formula & symmetry & lab value & method & result \\
\hline
Cu$_2$GaAlTe$_4$ & I$\bar{4}$, #82 & - & r2SCAN & crystallographic density D$_x$ 5.57 g/cm^3; energy above the lowest-energy combination of other phases 1 meV/atom; cohesive energy (E$_{coh}$) 3.30 eV/atom \\
Th4PdAu & I422 & - & r2SCAN & crystallographic density D$_x$ 12.52 g/cm^3; energy above the lowest-energy combination of other phases -1 meV/atom; cohesive energy (E$_{coh}$) 5.70 eV/atom; density of states at the Fermi level 1.01 per eV per atom \\
Ni$_6$OsZn & Fm$\bar{3}$m, #225 & - & r2SCAN & crystallographic density D$_x$ 11.26 g/cm^3; energy above the lowest-energy combination of other phases 65 meV/atom; cohesive energy (E$_{coh}$) 4.69 eV/atom; density of states at the Fermi level 0.90 per eV per atom \\
Y$_6$VO$_{12}$ & R$\bar{3}$, #148 & - & r2SCAN & crystallographic density D$_x$ 5.17 g/cm^3; energy above the lowest-energy combination of other phases 99 meV/atom; cohesive energy (E$_{coh}$) 6.83 eV/atom; density of states at the Fermi level 0.45 per eV per atom \\
Zr$_3$Ga & Pm$\bar{3}$n, #223 & - & r2SCAN & crystallographic density D$_x$ 6.85 g/cm^3; energy above the lowest-energy combination of other phases 73 meV/atom; cohesive energy (E$_{coh}$) 5.30 eV/atom; density of states at the Fermi level 0.99 per eV per atom \\
SmAlO$_3$ perovskite & - & density 7.18 g/cm³ (perovskite) & HSE06 & crystallographic density D$_x$ 7.18 g/cm^3; energy above the lowest-energy combination of other phases -21 meV/atom \\
ThNbC$_2$ & R$\bar{3}$m, #166 & - & r2SCAN & crystallographic density D$_x$ 9.95 g/cm^3; energy above the lowest-energy combination of other phases 121 meV/atom; cohesive energy (E$_{coh}$) 7.32 eV/atom; density of states at the Fermi level 0.36 per eV per atom \\
ZnBe$_4$Se$_4$S & P2$_1$, #4 & - & r²SCAN+rVV10 & crystallographic density D$_x$ 4.28 g/cm^3; cohesive energy (E$_{coh}$) 4.06 eV/atom \\